When Ti₂InC [#160] is calculated with r²SCAN, the reflectance (450 nm) is 46 %, the reflectance (550 nm) is 47 %, the reflectance (633 nm) is 48 % and the reflectance (650 nm) is 48 %.

We ran r²SCAN on Mg₂MnTi₃S₈ [#166] and found that its states at the Fermi level per eV per atom of its element (Mn 3d) is 0.019, its states at the Fermi level per eV per atom of its element (Ti 3d) is 1.26 and its states at the Fermi level per eV per atom of its element (S 3p) is 0.080.

When CH3Cl3Te [P21/c] is calculated with r2SCAN+rVV10, the nearest neighbours (C–H) is 1.09 Å, the nearest neighbours (C–Te) is 2.12 Å and the nearest neighbours (Te–Cl) is 2.38 Å.

We ran r2SCAN shifted to the HSE06 gap on Ra₂NbF₈ [#8] and found that its calculated onset above band gap is 1.43 eV, its onset of direct absorption at 10 per μm is 3.80 eV, its direct absorption at 589 nm is 0.00 per μm and its efficiency of an ideal solar cell 0.5 μm thick by direct absorption is 0.5 %.

We ran r2SCAN+U on MnSnVF6 [P-31c] and found that its Curie temperature is 15 K, its mean field temperature is 33 K, its Curie Weiss temperature is -28 K, its magnon bandwidth is 5.7 meV, its spin wave stiffness is 16 meV Å² and its exchange stiffness is 0.09 pJ/m.

When K₂NiZr₂F₁₂·6H₂O [#14] is calculated with r2SCAN+U shifted to the HSE06 gap, the refractive index at long wavelengths is 1.47, the electronic permittivity is 2.16, the refractive index at 589 nm is 1.48, the birefringence at long wavelengths is 0.019, the birefringence at 589 nm is 0.020 and the Abbe number is 79.

When Bi₂HgNpO₈ [#65] is calculated with r²SCAN, the plasma frequency is 1.98 eV, the rms Fermi velocity is 3.99 ×10⁵ m/s, the resistivity times mean free path is 50.1 ×10⁻¹⁶ Ω m², the lowest plasma frequency is 1.73 eV, the highest plasma frequency is 2.29 eV and the resistivity times mean free path along best axis is 40.3 ×10⁻¹⁶ Ω m².

When Mo₂NCl₈ [#13] is calculated with r2SCAN+U+rVV10, the field gradient Vzz (N) is -4.27 ×10²¹ V/m², the field gradient's asymmetry (N) is 0.13, the quadrupole coupling size (N) is 2.11 MHz and the highest NQR line (N) is 1.65 MHz.

We ran r²SCAN on ScFeSi [#139] and found that its resistivity times mean free path along worst axis is 16.2 ×10⁻¹⁶ Ω m² and its spin polarisation of current is -16 %.

We ran r²SCAN on MgHf [#59] and found that its mean Bader basin volume (Mg) is 12.8 Å³ and its mean Bader basin volume (Hf) is 30.8 Å³.

When YSc₂MgPt₄ [#166] is calculated with r²SCAN, the field gradient Vzz (Y) is -2.07 ×10²¹ V/m², the field gradient's asymmetry (Y) is 0.00, the field gradient Vzz (Sc) is 2.98 ×10²¹ V/m², the field gradient's asymmetry (Sc) is 0.00, the quadrupole coupling size (Sc) is 15.8 MHz and the highest NQR line (Sc) is 3.39 MHz.

When K₂ZnPu₃O₁₂ [#2] is calculated with r2SCAN+U, the electrons per atom (filled shells, Pu 5f) is 4.7, the band centre from the valence band top (filled shells, Pu 5f) is -2.11 eV, the electrons per atom (filled shells, O 2p) is 4.5 and the band centre from the valence band top (filled shells, O 2p) is -2.57 eV.

We ran r²SCAN on ScTiGe4 [Amm2] and found that its electrons per atom (filled shells, Ge 4p) is 2.8 and its band centre from the Fermi level (filled shells, Ge 4p) is -3.54 eV.

We ran r²SCAN on Cs₃Cd₂PaO₆ [#164] and found that its distance to the next valence band is 0.38 eV.

We ran r²SCAN on VNi2B4 [Immm] and found that its interband ε2 (3 eV) is 13 and its interband ε2 (5 eV) is 9.9.

When Mg₁₅Si [#187] is calculated with r²SCAN, the mean interband ε2 from 800 to 2500 nm is 80.